{"compound": "F₆SrVZn", "space_group": "P312, #149", "method": "r2SCAN+U", "electron density of states mass [m_e]": 0.36, "effective density of conduction states at 300 K [per cm³]": 5.3e+18, "distance to the next conduction band of its spin [eV]": 2.22, "distance to the conduction bottom of the other spin [eV]": 0.15, "hole density of states mass [m_e]": 42, "effective density of valence states at 300 K [per cm³]": 6.9e+21}
{"compound": "CdCsNdTe₃", "space_group": "Cmcm, #63", "method": "r2SCAN+rVV10", "electron density of states mass [m_e]": 0.82, "effective density of conduction states at 300 K [per cm³]": 1.9e+19, "distance to the next conduction band [eV]": 0.14, "hole mass [m_e]": 0.51, "hole density of states mass [m_e]": 0.78, "effective density of valence states at 300 K [per cm³]": 1.7e+19}